DFT results

Within r2SCAN meta-GGA, an interstitial Ag atom in CuAu-ordered GaAlAs2 (ordered phase of the alloy) is found to have a Bader charge of the Ag atom (defect charge +1) of 0.07 e.

The band of the O-H stretch of OH bonded to Si (2 modes per cell) at the reacting site before the step O-H* + Hf(NEtMe)4 → O-Hf(NEtMe)3* + HNEtMe on hydroxylated α-cristobalite SiO2(101) (single silanols, 4.9 OH/nm²) (cell area 1.6 nm²) was studied in GGA-PBEsol (remark: not checked against measurements), where its infrared intensity (per cell, field normal to the surface) equals 3.4 km/mol.

the gas-phase dissociative electron attachment e⁻ + WCl5(NEtMe) → WCl4(NEtMe)⁻ + Cl was studied in r2SCAN-D4//ωB97X-D3(BJ) (remark: not checked against measurements), where its thermochemical threshold energy at 0 K equals -0.05 eV.

Within dielectric-dependent range-separated hybrid r2SCAN, W on S's site in free-standing monolayer 2H-MoS2 (remark: such values missed their lab check) is found to have a transition level above valence band (0/-1) of 2.23 eV, a transition level below conduction band (0/-1) of 0.52 eV and a transition level relative to the vacuum level (0/-1) of -4.43 eV.

dissociation of adsorbed SiF2CH3 into SiFCH3* and F* on Si-terminated TaSi2(10-12) was studied in harmonic transition-state theory on optB88-vdW//rev-vdW-DF2 (remark: the same calculation in rev-vdW-DF2 missed its lab check on barriers; the saddle has no imaginary mode on a rigid slab; a lower minimum than the products' lies just after the saddle), where its log10 of the backward rate constant in s⁻¹ (300 °C, per site at unit coverages) equals 13.1.

Within GGA-PBEsol, Sn_3 cluster adsorbed on Cu(111) (lowest-energy structure found, unreacted with the surface) (remark: the same calculation in r2SCAN+rVV10 missed its lab check; the program warned about an electronic state) is found to have a binding energy per atom against free atoms (positive if bound) of 4.01 eV.

Within B2GP-PLYP-D3(BJ)//ωB97X-D3(BJ), the gas-phase dissociative electron attachment e⁻ + Ir(CO)(NH3) → Ir(NH3)⁻ (as loosely held pieces) + CO (remark: not checked against measurements) is found to have a thermochemical threshold energy at 0 K of 2.95 eV.

Within r2SCAN meta-GGA, As on Ga's site in wurtzite GaN (P63mc) (net spin 0 μB at charge +2 and 1 μB at charge +1) (remark: one charge is never the lowest (negative U); such barriers missed their lab check, and real ones can be far lower) is found to have a classical capture barrier from the configuration-coordinate curves (hole capture at charge +1) of 0.22 eV.

Within r2SCAN meta-GGA, a Ga atom (neighbours O at 1.87, 1.88, 1.93, 1.98 and 2.02 Å; nearest metal Ga at 2.82 Å; 2.64 Å from the defect) at interstitial H (charge +1; as a hydroxyl; nearest metals Ga at 2.5 Å, Ga at 2.6 Å, Ga at 2.9 Å, Ga at 3.0 Å and Ga at 3.3 Å) in Ga2O3 in the amorphous state (remark: not checked against measurements; a learned potential made the glass; without the cell's charged background, about 0.2 eV higher per unit of positive charge; with the core hole its sign may differ) is found to have an initial-state Ga 1s binding-energy shift (relative to its element's mean in the defect-free film) of 0.33 eV and an initial-state Ga 1s binding-energy shift (relative to the same atom without the defect) of 0.48 eV.

gaseous Mo(NtBu)(OH)2 (name: (tert-butylimido)dihydroxomolybdenum) was studied in binary-encounter-Bethe (BEB) theory on Hartree-Fock orbitals with an ωB97M-V threshold (remark: not checked against measurements; Hartree-Fock's electronic state may differ from DFT's; a ground state's spin is unsure), where its total electron-impact ionization cross section at 8 eV equals 0.243 Å², its total electron-impact ionization cross section at 10 eV equals 0.697 Å², its total electron-impact ionization cross section at 12 eV equals 1.33 Å², its total electron-impact ionization cross section at 15 eV equals 2.89 Å², its total electron-impact ionization cross section at 20 eV equals 7.13 Å² and its total electron-impact ionization cross section at 30 eV equals 13.6 Å².

LaPd3S4 (Pm-3n, No. 223) was studied in r2SCAN meta-GGA, where its lattice constant a equals 6.767 Å. Experiment gives it a = 6.74 Å (NaPt3O4 type, powder diffraction).

An O atom (bonded to 2 In and 1 Ga; 3.41 Å from the defect) at interstitial H (charge -1; as a hydroxyl; nearest metals Ga at 2.4 Å, Zn at 2.4 Å, Ga at 2.6 Å, In at 2.8 Å and Zn at 2.9 Å) in In-Ga-Zn oxide (amorphous, 2:2:1 metal atomic ratio) was studied in r2SCAN meta-GGA (remark: such values missed their lab check; a learned potential made the glass; it may ionize in a larger cell; metals trap two of the electrons, and in HSE06 such forms are almost never as stable as charge +1), where its quadrupole coupling C_Q of ¹⁷O equals 5.34 MHz and its field-gradient asymmetry η equals 0.24.

HfCl4 adsorbed on a full inhibitor layer of butanethiol (bound by BuSH → C4H9S* + ½ H2; 5.7 per nm²) on clean (0001) surface of ruthenium (supercell area 1.57 nm², p_gas = 10 Pa) was studied in transition-state theory on r2SCAN+rVV10 (remark: not checked against measurements; with estimated vibrations), where its log10 of the equilibrium fractional coverage by the intact molecule, ignoring reactions (250 °C) equals -9.8.

Within r2SCAN+rVV10//rev-vdW-DF2, CH3NH2 adsorbed on Al/Rh-terminated RhAl(110) (remark: the same calculation in rev-vdW-DF2 missed its lab check on binding energies) is found to have a harmonic free energy of adsorption at 10 Pa (200 °C) of 0.09 eV, a harmonic free energy of adsorption at 10 Pa (300 °C) of 0.33 eV and a harmonic free energy of adsorption at 10 Pa (400 °C) of 0.57 eV.

Mg5Tl2 (Ibam, No. 72) (r2SCAN-relaxed structure, c < a < b) was studied in HSE06 hybrid DFT, where its ballistic conductance per area (across the (111) plane) equals 0.454 ×10¹⁵ S/m².

Within ωB97M-V//ωB97X-D3(BJ), gaseous CH2Ph (name: benzyl radical) is found to have an adiabatic ionization energy of 7.17 eV and an adiabatic electron affinity of 0.87 eV.

the gas-phase DEA reaction GeF(NH2)3 + e⁻ → Ge(NH2)3 + F⁻ was studied in CCSD(T)//ωB97X-D3(BJ) (remark: not checked against measurements), where its thermochemical threshold energy at 0 K equals 2.37 eV.

Within rev-vdW-DF2, indiffusion of atomic carbon at the aluminum/cobalt-terminated CoAl(110) surface (θ_C = 1.5 atoms/nm², lowest surface minimum → lowest subsurface minimum ≤ 2.15 Å deep) (remark: not checked against measurements) is found to have an overall barrier (without zero-point energy) of 1.24 eV, a zero-point correction to the barrier of -0.02 eV and a rate prefactor (300 °C) of 7.1e+12 s⁻¹.

Within PBE0-D3(BJ), gaseous Ti(SiMe3)(NMe2)3 is found to have a dipole moment of 2.39 D, a HOMO energy of -5.59 eV, a calculated HOMO-LUMO gap of 5.01 eV, a zero-point energy of 935.8 kJ/mol, a standard entropy at 298 K of 662 J/(mol K) and a harmonic wavenumber of the strongest infrared band of 2978 cm-1.

Within LAK on r2SCAN geometries, an In atom (neighbours O at 2.04, 2.13, 2.15 and 2.52 Å; nearest metal Ga at 2.92 Å; 2.04 Å from the defect) with the most spin in its sphere at an O vacancy (charge +1; the missing O was bonded to 2 In, 1 Ga and 1 Zn; nearest metals In at 2.0 Å, In at 2.0 Å, Ga at 2.2 Å, Zn at 2.5 Å and Zn at 3.6 Å) in amorphous In-Ga-Zn oxide (In:Ga:Zn = 1:3:2) (remark: a learned potential made the glass; this form is never the stable one in HSE06) is found to have a net s spin on the atom (in its PAW sphere) of 0.131 electrons, a net p spin on the atom (in its PAW sphere) of 0.080 electrons and a net d spin on the atom (in its PAW sphere) of 0.002 electrons.

Within r2SCAN on r2SCAN+rVV10 geometries, reacted XeF2 (split into Xe (with no bond to the surface), F (with no bond to the surface) and F (on Al)) on AlN(0001), with NH2 on three in four of the top Al atoms and NH3 on the rest (coverage 1.00 per nm²) (remark: the slab has an unscreened polarization field; other products may be lower) is found to have a shift of the vacuum level by the adsorbate (relative to the adsorbate-free surface) of 1.15 eV.

The reaction B-O + HF → B-F + H-O of one molecule with one B-O bond in BPSG with an atomic ratio B:P:Si = 3:2:14 (modeled as Si28B6P4O75) (at a single typical bond 1.35 Å long, where the attacked boron has 3 B–O bonds and the leaving oxygen has 1 O–B and 1 O–Si bonds 142° apart) was studied in r2SCAN+rVV10 (remark: this method missed its lab check on reaction energies; the glass is a bond-switching model), where its free energy of reaction (each gas at 1 bar, 25 °C) equals 0.07 eV, its free energy of reaction (each gas at 1 bar, 400 °C) equals 0.61 eV and its free energy of reaction (each gas at 1 bar, 900 °C) equals 1.29 eV.

The reaction MoO2Br2 → MoO2Br* + Br* at a full inhibitor layer of bis(dimethylamino)dimethylsilane (bound by SiMe2(NMe2)2 → SiC6H17N2* + ½ H2; 2.0 per nm²), less one molecule per cell, on clean (110) surface of molybdenum (supercell area 1.54 nm², p_gas = 10 Pa) was studied in transition-state theory on r2SCAN+rVV10 (remark: not checked against measurements; an unconfirmed saddle; other bonds change too; with estimated vibrations), where its log10 of the reverse rate constant in s⁻¹ (400 °C) equals 7.1.

atomic H adsorbed on fluorinated monoclinic HfO2(001), with 7.6 bridging F per nm² (adsorbate loading of 0.95 per nm²) was studied in RPBE-D3//r2SCAN+rVV10 (remark: not checked against measurements; one of several forms of this termination; the surface is metastable, as it has a lower form), where its adsorption energy (negative if bound) equals -0.70 eV and its adsorption energy (against half a free H2 molecule) equals 1.59 eV.

The γ-line for a rigid shift of 1/2[1-10] on the (111) plane of GaP (F-43m, No. 216) (shuffle-set slip) was studied in r2SCAN meta-GGA (remark: not checked against measurements), where its unstable stacking fault energy (also relaxed sideways) equals 1470 mJ/m² and its fraction of the slip at the energy's maximum (also relaxed sideways) equals 0.5.

the aqueous conversion of [Cu(C3H6NO2)(H2O)] (T-shaped, singlet, ligand bound by 1 amine N and 1 carboxyl O) to [Cu(C3H6NO2)(H2O)2] (T-shaped, singlet, ligand bound by 1 amine N) (balanced by liquid water; ligand, in any protonation state: β-alaninate) was studied in r2SCAN-D4/SMD//B3LYP-D4 with no outer waters (remark: not checked against measurements), where its standard Gibbs energy change at 25 °C equals 10.1 kJ/mol.

Within transition-state theory on optB88-vdW//r2SCAN+rVV10, MoO2Cl2 adsorbed on a full inhibitor layer of butylphosphonic acid (bound by BuPO3H2 → PC4H10O3* + ½ H2; 5.4 per nm²), less one molecule per cell, on clean (110) surface of tungsten (1.48 nm² supercell) (remark: not checked against measurements; it binds more strongly between the inhibitors; the adsorbed precursor is ionized, so this holds only at about one per cell; the reference layer relaxed to a lower form; with estimated vibrations) is found to have a Arrhenius activation energy of molecular desorption (400 °C) of 1.31 eV, a log10 of the rate constant of molecular desorption in s⁻¹ (250 °C) of 3.8, a log10 of the rate constant of molecular desorption in s⁻¹ (400 °C) of 6.6 and a log10 of the rate constant of molecular desorption in s⁻¹ (550 °C) of 8.4.

the gas-phase reaction e + MoOFCl → MoOF + Cl⁺ + 2e was studied in r2SCAN-D4//ωB97X-D3(BJ) (remark: not checked against measurements), where its thermochemical threshold energy at 0 K equals 17.43 eV.

Within optB86b-vdW, a 3-layer stack of WSi2N4 in AbBcBbA CaAbAaC AbBcBbA stacking (sites lettered from the bottom, anions in capitals) (remark: not checked against measurements) is found to have a mean electrostatic potential at layer 2's atoms minus layer 1's (from the bottom) of -133.8 mV and a mean electrostatic potential at layer 3's atoms minus layer 2's (from the bottom) of 133.8 mV.

Within ωB97M-V/C-PCM//B3LYP-D4, the aqueous cleavage of the In-O bond of In(OH)2(H2O)-OZn(OH)(H2O)2 (a cluster model of an oxide of In, Ga, Zn or Sn, such as IGZO or ITO) by oxalic acid (3 further explicit waters, etchant at 1 mol/L, a path on which the metal first binds the new group) (remark: this method missed its lab check; the metal has fewer neighbors than in many solids, so may react far more easily than its film; the metal may hold too few waters; ωB97M-V's barriers on metals are below measured ones; forms with a further bridge, which can be much lower, were left out) is found to have a Gibbs energy barrier at 25 °C (largest rise from the reactants or any minimum reached first) of 48.9 kJ/mol and a log10 of the Eyring rate per bond in s⁻¹ (25 °C, 1 mol/L of etchant) of 4.2.

The reaction Ge2H6(g) → GeH3* + GeH3* (dissociative adsorption; GeH3 goes to the Si atom and GeH3 to the C atom) at the two atoms of one dimer (bare Si and bare C) on otherwise H-covered Si(001)-2×1 (2.36 nm² cell) was studied in rev-vdW-DF2//r2SCAN+rVV10 (remark: r2SCAN+rVV10 missed its lab check on barriers), where its activation barrier (from the adsorbed state) equals 0.50 eV, its transition-state energy (relative to the separated reactants) equals 0.11 eV and its overall barrier (largest rise from any state to a later one) equals 0.50 eV.

Within HSE06 hybrid DFT, Gd on Si's site in diamond cubic Si (Fd-3m) (with the pure elements as reservoirs) (remark: the guest's 4f shell is frozen; not checked against measurements) is found to have a formation energy with Fermi level at valence band top (charge -1) of 3.19 eV.